Computed values

formula & symmetry & method & CIE 1976 lightness & redness (a*) & yellowness (b*) & C* \\
\hline
MgRhPtSn & I-4m2 & r2SCAN & 73 & 4 & 1 & 4 \\
Mg$_3$Gd & Fm$\bar{3}$m & r2SCAN & 82 & -2 & 7 & 7 \\
Pd$_9$TiLa$_2$ & P4/mmm & r2SCAN & 77 & 1 & -2 & 2 \\
AlIn$_2$Au$_8$ & C2/m & r2SCAN & 89 & 1 & 7 & 7 \\
Rh$_2$La$_3$Ge$_7$ & Cmmm & r2SCAN & 78 & -1 & 2 & 3 \\
Nb2P5 & Pnma & r2SCAN & 73 & 0.00 & 0.00 & 0.00 \\
SrYAuSi3 & Fmmm & r2SCAN & 74 & -4 & 4 & 6 \\
SnNbTiC & P$\bar{3}$m1 & r2SCAN & 73 & 1 & 0.00 & 1 \\
Al$_5$Ag$_5$Sr$_2$ & Amm2 & r2SCAN & 82 & -1 & 1 & 2 \\
SnInMg$_{14}$ & P4/mmm & r2SCAN & 94 & 0.00 & 0.00 & 0.00 \\
Ru4PtGa5 & P4/mmm & r2SCAN & 69 & -2 & -6 & 7 \\
Bi$_3$AuPd$_6$ & C2/m & r2SCAN & 80 & 1 & 1 & 2 \\
ScSnSe3 & Cmc21 & r2SCAN+rVV10 & 65 & -1 & 2 & 2 \\
Bi$_4$Ag$_2$Sr$_3$ & C2/m & r2SCAN+rVV10 & 71 & -1 & -6 & 6 \\
Sn$_7$Cu$_2$La$_3$ & Cmmm & r2SCAN & 80 & 2 & 1 & 2 \\
Au$_2$Pd$_3$Sc$_4$ & C2/m & r2SCAN & 69 & 7 & 4 & 7 \\
AlHf$_2$Ge & P2$_1$/m & r2SCAN & 75 & -1 & 2 & 2 \\
ScAsS & P4/nmm & r2SCAN & 75 & -3 & 6 & 7 \\
NiYO$_3$ & R$\bar{3}$c & r2SCAN+U & 49 & -1 & 11 & 11 \\
In$_2$AuAg$_6$ & C2/m & r2SCAN & 90 & 0.00 & 4 & 4 \\
TiTmGe & P4/nmm & r2SCAN & 74 & 1 & -5 & 5 \\
Ag5InSn & P4/mmm & r2SCAN & 86 & 4 & 4 & 6 \\
ThMn12-type Be$_{12}$Ti & - & r2SCAN & 76 & 3 & 3 & 4 \\
Zn$_5$Ca$_2$Ge & Cmcm & r2SCAN & 80 & -3 & 2 & 4 \\